ωB97X-D3(BJ) run on the gas-phase protolysis Sn(CH3)3F + HF → Sn(CH3)2F2 + CH4 finished: r_Sn–F (new bond in product 1) = 1.92 Å, Mayer bond order of the new Sn-F bond in the first product = 0.80, partial atomic charge (Hirshfeld) on Sn in product 1 = 0.70 e, new H–C bond length in the second product = 1.10 Å, Mayer bond order (MBO) of the newly formed H–C bond in the second product = 1.00